Calculated properties

Li4PCl (R-3m, #166) (+2% biaxial (0001) strain at constant perpendicular cell length) was studied in GW (G0W0 from PBE), where its computed band gap equals 1.91 eV.